Computed values

Formula & Space group & Case & Theory & Remark & Result \\
\hline
GeF$_4$ (germanium tetrafluoride) & No. 15 & - & rVV10 & - & m$_e$* 0.71 m_e \\
AgAuIn$_4$La$_2$ & No. 38 & - & HSE06 & - & average volume per atom 24.9 A^3/atom \\
D019 V3Sn & P63/mmc & -0.5% biaxial strain in the (0001) plane & PBEsol & - & near-Fermi-level density of states (DOS, window half-width ≈ 0.2 eV) 1.379 states/eV per atom; E$_{strain}$ 0.748 meV atom⁻¹; average in-plane normal stress (+ tensile, − compressive) -1.424 GPa \\
In3GaAs2Sb2 & Pmm2 & - & PET-OMat-S (machine-learned potential) & - & arithmetic mean of the Voigt and Reuss shear moduli 22.07 GPa; VRH Young's modulus 56.67 GPa; Poisson's ratio (Voigt–Reuss–Hill average) 0.284; Vickers hardness (empirical model) 3.333 GPa; isotropic aggregate V$_P$ 3.702 km s⁻¹; polycrystalline transverse sound velocity 2.035 km s⁻¹ \\
Mg$_2$PbTe$_5$Zn$_2$ & No. 119 & - & r²SCAN & - & calculated band gap E$_g$ 1.31 eV \\
CoIr$_7$Ru$_4$ & No. 5 & - & MACE-MPA-0 (machine-learned potential) & - & average volume per atom 14.0 A^3/atom \\
Ge$_2$MnTe$_4$ & No. 166 & under biaxial strain of +1.5% in the (0001) plane & mBEEF & - & near-Fermi-level density of states (DOS, window half-width ≈ 0.2 eV) 0.417 states/eV per atom; spin polarization ratio near the Fermi energy 57.53 %; maximum local spin moment 3.985 μB \\
Mn$_2$S$_4$V & No. 12 & - & PBEsol+SOC & - & net magnetic moment μ 0.74 μB per atom \\
Al$_6$Cu$_5$Ru & No. 65 & - & r²SCAN & - & ΔH$_f$ -0.35 eV/atom \\
AuCrS2 & P2/c & - & PET-OMat-S (machine-learned potential) & not the ground state & arithmetic mean of the Voigt and Reuss shear moduli 32.38 GPa; VRH Young's modulus 85.46 GPa; Poisson's ratio (Voigt–Reuss–Hill average) 0.320; isotropic aggregate V$_P$ 4.214 km s⁻¹; polycrystalline transverse sound velocity 2.170 km s⁻¹; Debye temperature from elastic wave velocities 271.6 K \\
Pt$_2$S$_2$SeSn & No. 12 & - & AM05 & - & near-Fermi-level density of states (DOS, window half-width ≈ 0.4 eV) 0.240 states/eV per atom \\
AlB$_2$P$_2$Sb & No. 156 & - & r²SCAN & - & average volume per atom 16.8 A^3/atom \\
NbS$_2$Se$_6$Sn$_3$ & No. 10 & uniaxially strained by -1% along [001] & r2SCAN+rVV10 & - & average volume per atom 24.9 A^3/atom \\
AgAuTi$_2$ & No. 51 & - & SCAN & - & near-Fermi-level density of states (DOS, window half-width ≈ 0.2 eV) 0.533 states/eV per atom \\
pyrite-type N$_2$Si & - & uniaxially strained by -2.4% along [001] & HSE12 & - & calculated band gap E$_g$ 7.44 eV \\
Co$_4$Ge$_4$TaV$_3$ & No. 6 & - & PBEsol & - & ΔH$_f$ -0.41 eV/atom \\